DFT results

yttrium scandium indium nitride YScIn2N4 (Cmmm) by HISS => calculated widest DOS gap near the Fermi level EF 1.522 eV, calculated energy separation between the highest filled and lowest empty states 1.522 eV
indium gallium aluminum nitride In3GaAl4N8 (P3m1), neutral Li in an interstitial position, supercell of 48 atoms by TASK => calculated widest DOS gap near the Fermi level EF 0.529 eV, calculated energy separation between the highest filled and lowest empty states 0.000 eV
Sr2SbSnAs (P-1), substitutional Ge impurity at the As site, 1 out of 6 by HSE06 => calculated widest DOS gap near the Fermi level EF 0.407 eV, calculated energy separation between the highest filled and lowest empty states 0.407 eV, M_tot per cell 1 Bohr magnetons, maximum spin magnetic moment on a single atom 0.178 Bohr magnetons
cadmium mercury zinc sulfide Cd4HgZnS6 (P3m1), neutral Li in an interstitial position, supercell of 36 atoms by PBEsol+D3 => calculated widest DOS gap near the Fermi level EF 0.814 eV, calculated energy separation between the highest filled and lowest empty states 0.000 eV
Ge4SSeTe2 (R3m) by HISS => calculated widest DOS gap near the Fermi level EF 0.615 eV, calculated energy separation between the highest filled and lowest empty states 0.615 eV
demicheleite-(Cl) (BiSCl), substitutional Mg impurity at the Bi site, Mg doping level: 25% by LDA (VWN) (remark: doubtful: the moment doesn't fit the electron count, so bands are partly filled on this k-mesh) => calculated widest DOS gap near the Fermi level EF 1.332 eV, calculated energy separation between the highest filled and lowest empty states 0.000 eV; vs lab value: undoped BiSCl (SbSI type, Pnma): band gap = 1.89 eV
lead iron hafnium oxide PbFe2HfO6 (Amm2), substitutional H impurity at the O site (next to 1 Fe and 1 Hf), H doping level: 5.56% by vdW-DF-cx (remark: not the ground state; doubtful) => calculated widest DOS gap near the Fermi level EF 0.354 eV
Sr4Zn3F14 (P-62m), O substituting for F (site 4 of 4), 1 in 28 by HSE06 => calculated widest DOS gap near the Fermi level EF 4.835 eV, M_tot per cell 1 Bohr magnetons, maximum spin magnetic moment on a single atom 0.529 Bohr magnetons
LiF2H (P6_3/mmc), neutral H self-interstitial, supercell of 32 atoms by r2SCAN => calculated widest DOS gap near the Fermi level EF 3.995 eV, calculated energy separation between the highest filled and lowest empty states 3.995 eV
Al2GaP2As (Imm2), substitutional Si impurity at the Al site (next to 2 As and 2 P), 1 out of 10 by PBEsol => calculated widest DOS gap near the Fermi level EF 1.240 eV, calculated energy separation between the highest filled and lowest empty states 0.000 eV
ilmenite-type ZnTiO3 (R-3), substitutional Ir impurity at the Ti site, Ir doping level: 12.5% by HISS (remark: doubtful) => calculated widest DOS gap near the Fermi level EF 2.631 eV; vs lab value: undoped ZnTiO3 (R-3): band gap = 3.06 eV
intermetallic La3Cu3Bi4 (I-43d), substitutional Se impurity at the Bi site, 1 out of 16 by HSE06 => calculated widest DOS gap near the Fermi level EF 0.531 eV, calculated energy separation between the highest filled and lowest empty states 0.000 eV